Task: estimate the DFT (r2SCAN) result for ordered RbI₀.₂₅Cl₁.₇₅ (Amm2) (remark: doubtful: the cell and its end members may not have kept one structure).
Answer: energy of mixing from RbCl2 and RbI2 in the I4/mmm structure 45.58 meV/atom